Calculated properties

AgSbF2Br2 [P4mm]
functional: PBE+D3(BJ)
electronic DOS in a window of about ±0.2 eV centered on the Fermi energy: 0.088 states/eV per atom

rhombohedral Nb5CN4 [No. 166]
functional: DFT-PBEsol
electronic DOS in a window of about ±0.2 eV centered on the Fermi energy: 0.430 states/eV per atom

CaF2-type cobalt disilicide
functional: DFT-r2SCAN
electronic DOS in a window of about ±0.2 eV centered on the Fermi energy: 0.325 states/eV per atom
mean carrier speed at the Fermi energy: 7.797 10⁵ m/s
arithmetic mean of the Voigt and Reuss shear moduli: 75.47 GPa
E_VRH: 200.7 GPa
c11: 264.5 GPa
c12: 162.9 GPa
lab value: Young's modulus = 160 GPa, C11 = 225 GPa (single crystal, 298 K, ultrasonic), C12 = 138 GPa (single crystal, 298 K, ultrasonic)

tetragonal Cd5S2Se2Te [No. 107]
functional: DFT-PBEsol
electronic DOS in a window of about ±0.2 eV centered on the Fermi energy: 0.138 states/eV per atom

rhombohedral Ni6CoMn [No. 166], under 8 GPa
functional: DFT (LDA)
electronic DOS in a window of about ±0.2 eV centered on the Fermi energy: 1.454 states/eV per atom
spin polarization around the Fermi energy: -19.79 %
max. atomic spin moment ms: 2.700 Bohr magnetons

orthorhombic ordered Ta0.5Nb0.5N [No. 51], uniaxially strained by +0.5% along [010]
functional: DFT-PBE
electronic DOS in a window of about ±0.2 eV centered on the Fermi energy: 0.186 states/eV per atom
energy relative to the unstrained structure: 0.357 meV/atom
uniaxial stress (tension positive): 2.579 GPa

orthorhombic Sn2CGe [No. 31], under 3 GPa
functional: DFT (LDA)
electronic DOS in a window of about ±0.2 eV centered on the Fermi energy: 0.072 states/eV per atom

Sc3BPb [Pm-3m], +1.5% shear strain between [110] and [001]
functional: rSCAN
electronic DOS in a window of about ±0.2 eV centered on the Fermi energy: 0.223 states/eV per atom
energy relative to the unstrained structure: 0.904 meV/atom
σ_shear: 0.978 GPa

rhombohedral SnSTe [No. 160]
functional: r²SCAN+D3(BJ)
electronic DOS in a window of about ±0.2 eV centered on the Fermi energy: 0.623 states/eV per atom
mean carrier speed at the Fermi energy: 6.037 10⁵ m/s

hexagonal In2CdGeO6 [No. 187]
functional: optB88-vdW
electronic DOS in a window of about ±0.2 eV centered on the Fermi energy: 0.082 states/eV per atom

trigonal TaScP2 [No. 164]
functional: DFT-PBE
electronic DOS in a window of about ±0.2 eV centered on the Fermi energy: 0.323 states/eV per atom

ZrC [R-3m]
functional: DFT (LDA)
electronic DOS in a window of about ±0.2 eV centered on the Fermi energy: 0.614 states/eV per atom

monoclinic Ni4CoFe5 [No. 12], +6.75% shear deformation between [010] and [001]
functional: DFT-PBE
electronic DOS in a window of about ±0.2 eV centered on the Fermi energy: 0.809 states/eV per atom
spin polarization around the Fermi energy: -55.97 %
max. atomic spin moment ms: 2.637 Bohr magnetons
energy relative to the unstrained structure: 20.46 meV/atom
σ_shear: 8.476 GPa

hexagonal WZrHfC [No. 187], uniaxially strained by -1% along [0001]
functional: DFT-r2SCAN
electronic DOS in a window of about ±0.2 eV centered on the Fermi energy: 0.792 states/eV per atom
energy relative to the unstrained structure: 1.316 meV/atom
uniaxial stress (tension positive): -2.534 GPa

tetragonal VTiC2 [No. 123]
functional: PW91
electronic DOS in a window of about ±0.2 eV centered on the Fermi energy: 0.442 states/eV per atom
mean carrier speed at the Fermi energy: 4.165 10⁵ m/s

trigonal Ag2Li [No. 164]
functional: DFT-r2SCAN
electronic DOS in a window of about ±0.2 eV centered on the Fermi energy: 0.274 states/eV per atom
mean carrier speed at the Fermi energy: 11.77 10⁵ m/s

Pb2Ge2Se3Te3 [Cm], +1.5% biaxial strain in the (001) plane
functional: rVV10
electronic DOS in a window of about ±0.2 eV centered on the Fermi energy: 0.595 states/eV per atom
energy relative to the unstrained structure: 1.331 meV/atom
average in-plane stress (tensile positive): 0.455 GPa

trigonal Nb2TiCN2 [No. 164]
functional: r²SCAN+rVV10
electronic DOS in a window of about ±0.2 eV centered on the Fermi energy: 0.405 states/eV per atom

W3Ti2Si4 [C2/m]
functional: DFT-PBE
electronic DOS in a window of about ±0.2 eV centered on the Fermi energy: 0.547 states/eV per atom

tetragonal Ag2Y [No. 139]
functional: DFT-r2SCAN
electronic DOS in a window of about ±0.2 eV centered on the Fermi energy: 0.384 states/eV per atom
mean carrier speed at the Fermi energy: 6.024 10⁵ m/s

GaSbSeTe2 [C2/m]
functional: DFT (LDA)
electronic DOS in a window of about ±0.2 eV centered on the Fermi energy: 0.343 states/eV per atom

tetragonal Ir2WTi [No. 123]
functional: DFT-PBEsol
electronic DOS in a window of about ±0.2 eV centered on the Fermi energy: 0.848 states/eV per atom
mean carrier speed at the Fermi energy: 4.444 10⁵ m/s

orthorhombic PdTiSi2 [No. 31], ε_biax = -4.5% in the (001) plane
functional: TPSS
electronic DOS in a window of about ±0.2 eV centered on the Fermi energy: 0.435 states/eV per atom

tetragonal InBi (indium bismuthide) [No. 129]
functional: PBE+D3(BJ)
remark: doubtful
electronic DOS in a window of about ±0.2 eV centered on the Fermi energy: 0.295 states/eV per atom

hexagonal ordered Ta0.25Nb0.75C [No. 187], ε_biax = +2.4% in the (0001) plane
functional: DFT-PBE
electronic DOS in a window of about ±0.2 eV centered on the Fermi energy: 0.492 states/eV per atom
average in-plane stress (tensile positive): 11.27 GPa

monoclinic NiFe3B4 [No. 6], ε_biax = +0.8% in the (010) plane
functional: DFT-PBE
electronic DOS in a window of about ±0.2 eV centered on the Fermi energy: 0.574 states/eV per atom
spin polarization around the Fermi energy: -57.11 %
max. atomic spin moment ms: 1.074 Bohr magnetons
energy relative to the unstrained structure: 1.184 meV/atom
average in-plane stress (tensile positive): 3.326 GPa

monoclinic Ti2MgP2Cl2 [No. 8]
functional: DFT-PBE
electronic DOS in a window of about ±0.2 eV centered on the Fermi energy: 0.815 states/eV per atom

cubic ordered Ta0.25Nb0.75 [No. 225], ε_biax = +2% in the (001) plane
functional: DFT-PBEsol
electronic DOS in a window of about ±0.2 eV centered on the Fermi energy: 1.469 states/eV per atom
mean carrier speed at the Fermi energy: 5.163 10⁵ m/s
energy relative to the unstrained structure: 10.61 meV/atom
average in-plane stress (tensile positive): 4.939 GPa

BaSi2 [P6/mmm], at 1 GPa
functional: RPBE
electronic DOS in a window of about ±0.2 eV centered on the Fermi energy: 0.645 states/eV per atom

HfTiGe2Si2 [F222], +2.4% biaxial strain in the (001) plane
functional: DFT-PBEsol
electronic DOS in a window of about ±0.2 eV centered on the Fermi energy: 0.346 states/eV per atom
energy relative to the unstrained structure: 14.13 meV/atom
average in-plane stress (tensile positive): 5.721 GPa

Nb2Ta2OSe7, 2D form
functional: DFT-PBE
electronic DOS in a window of about ±0.2 eV centered on the Fermi energy: 0.449 states/eV per atom

MoTiSe4, 2D form, cell parameters taken from WMoSe4
functional: DFT (LDA)
electronic DOS in a window of about ±0.2 eV centered on the Fermi energy: 0.585 states/eV per atom